Si–Ge scission in SiGe by F⁻(aq) with NH$_{4}$⁺(aq) (cluster model: SiH(OH)$_{2}$-GeH$_{3}$), microsolvated by 3 additional H2O, c(preassociated etchant) = 1 mol/L, associative path by B3LYP-D4/C-PCM (remark: this method missed its lab check; ωB97M-V's barriers for Ge and SiGe are far above those from measured etch rates) → Gibbs energy change at 25 °C on going from the structure at the foot of the ωB97M-V barrier to the one at its top 41.4 kJ/mol
reaction Hf(N(CH3)2)(NH3)(Cp)* → Hf(NH3)(Cp)* + N(CH3)2* on Hf/N-terminated HfN(100) by r2SCAN+rVV10//rev-vdW-DF2 (remark: this method puts whole depositions too far uphill) → Δ$_{r}$E for separately adsorbed species 0.60 eV
TiO$_{2}$ (anatase, (101) surface, no adsorbates), ordered monolayer of the carboxylic acid C12H22O2 (R-COOH → RCOO* + H*, R = undec-10-enyl, H* on a surface anion) by rev-vdW-DF2 (remark: this kind of calculation missed its lab check) → grafting density σ with minimum energy per molecule (σ = 2.58, 3.45 or 5.17) 3.45 molecules/nm²
amorphous indium gallium oxide with an atomic In:Ga ratio of 1:5, O atom (neighbours Ga at 1.84 Å (which has 4 O), Ga at 1.89 Å (4 O), In at 2.20 Å (5 O); 2.44 Å from the defect) at an O vacancy (charge +2; the missing O was bonded to 3 Ga; nearest metals Ga at 2.1 Å, Ga at 2.6 Å, Ga at 2.7 Å, Ga at 3.1 Å and Ga at 3.4 Å), convolved with a 1 eV broadening function, energies calibrated on the observed peak of ZnO by r2SCAN with half a core hole (remark: such values missed their lab check; a learned potential made the glass; includes a lasting rearrangement of the glass) → O K-edge onset energy (σ = 0.25 Mb) 532.59 eV, intensity-weighted mean energy of the O K-edge absorption (528–548 eV) 538.80 eV, O K-edge NEXAFS peak position (1st of 4) 534.6 eV, photon energy of O K-edge absorption peak 2 of 4 536.9 eV, O K-edge XANES peak position (peak 3 of 4) 540.5 eV, E$_{peak}$ (O K-edge XAS, peak 4 of 4) 546.8 eV
arsenic-doped silicon cluster model SiF$_{3}$–AsH$_{2}$ undergoing Si–As bond cleavage by HF$_{2}$⁻ (aq), 3 extra explicit H2O, [etchant] = 1 M, associative pathway by ωB97M-V/C-PCM//B3LYP-D4 (remark: this method missed its lab check; rough, as its top isn't a saddle) → largest free energy barrier at 25 °C measured from the reactants or any preceding minimum 39.8 kJ/mol, per-bond log10 TST rate (rate in s⁻¹) for 1 M etchant at T = 25 °C 5.8
β-Si$_{3}$N$_{4}$(0001) (6.0 OH/nm², 6.0 NH/nm²), ordered monolayer of the silanetriol C11H24O3Si (O-H* + R-Si(OH)3 → O-Si(OH)2R* + H2O, R = undec-10-enyl), molecules packed at 4 per nm², 2 to a cell by BEEF-vdW on rev-vdW-DF2 geometries (remark: not checked against measurements; the silanes aren't cross-linked; the uncoated surface has a lower, rebuilt form) → average reaction energy per adsorbate (uncoated surface and gas as reference, negative = favourable) -0.73 eV
intermediate of the gas-phase ligand exchange Cu(dmap)2 + AlH(CH3)2 → CuH(dmap) + Al(dmap)(CH3)2, doublet, with both the old and the new bonds; dmap: 1-dimethylamino-2-propoxide by ωB97X-D3(BJ) → separation of the aluminum and oxygen atoms between which the reaction forms a bond 1.83 Å, Al-O Mayer bond order (bond formed by the reaction) 0.65
GaN(10-10), with one NH2 on each top Ga and one H on each top N, reaction NH2* + MeOH → OMe* + NH3 (surface group's replacement), 0.99 nm² cell by transition-state theory on rev-vdW-DF2//r2SCAN+rVV10 (remark: not checked against measurements) → log10 of the reaction rate per free site (s⁻¹) from the gas phase at 1 Torr and 100 °C -4.6, log10 of the reaction rate per free site (s⁻¹) from the gas phase at 1 Torr and 200 °C -3.4, log10 of the reaction rate per free site (s⁻¹) from the gas phase at 1 Torr and 300 °C -2.6, log10 of the reaction rate per free site (s⁻¹) from the gas phase at 1 Torr and 400 °C -2.1, lg(k/s⁻¹) for passage over the barrier from the adsorbed state at 100 °C -1.5, lg(k/s⁻¹) for passage over the barrier from the adsorbed state at 200 °C 1.3
La- and Cl-doped o-Hf$_{0.5}$Zr$_{0.5}$O$_{2}$ (Pca2₁), La on 6.25% of cation sites and Cl on 3.12% of anion sites, zero stress, single Hf$_{15}$Zr$_{15}$La$_{2}$O$_{62}$Cl$_{2}$ SQS, lowest-energy unconstrained switching path found, 32 f.u. reversed by r2SCAN+rVV10 (remark: not checked against measurements) → ferroelectric switching energy barrier 37.6 meV per formula unit
interstitial C near the interface of SiO$_{2}$ on the polar faces of 4H-SiC, 2.1 Å into the amorphous SiO2 from interface 1, the Si face, (0001), of 4H-SiC against SiO2, bonded to 1 O at charge +2, bonded to 1 H + 1 O + 1 Si at charge -1 by DFT-HSE06 (remark: one site in one model; a metastable level; its rebonding leaves an atom further out short of a bond; the defect moves or rebonds away from this site; its depth differs with its charge; this method missed its lab check) → E(+2/+1) − E$_{V}$ in terms of the 4H-SiC valence band edge 1.53 eV, depth of the +2/+1 charge transition level below the conduction band edge of 4H-SiC 1.60 eV, trap energy E$_{T}$ − E$_{V}$ for the +2/+1 transition, with respect to the a-SiO$_{2}$ valence band 3.80 eV, E$_{CBM}$(a-SiO$_{2}$) − ε(+2/+1) 3.67 eV
HfSiO$_{4}$ glass, reaction Si-O + H2S → Si-SH + H-O of one molecule with one Si-O bond, single reaction site picked for a low TS: breaking bond 1.6 Å, first shell of attacked Si 4 O, first shell of leaving O 2 Si, angle at leaving atom 130° by PBE0-D3(BJ) on r2SCAN+rVV10 geometries (remark: a learned potential made the glass; the molecule splits at another bond first; the attacked bond doesn't fully break) → theoretical supercell band gap at Γ in the product state 6.27 eV
hexagonal La2O3 (P-3m1), Al on La's site next to Al on La's site, charge +1, spin 1/2, about C1 symmetry, nucleus: Al with 4 O at 1.77 to 1.86 Å and 1 Al at 2.65 Å, part of the defect, 5.96 Å from the atom with the most spin by r2SCAN on HSE06 geometries (remark: the isotropic part lacks core polarization) → isotropic ²⁷Al HFCC -0.10 MHz, ²⁷Al dipolar hyperfine coupling b (A$_{∥}$ = a$_{iso}$ + 2b) 0.09 MHz